Computed values

Q: What does HSE06+D3(BJ) give for C7H5I2NO2 (P-1, triclinic)?
A: The formation enthalpy is -0.14 eV/atom.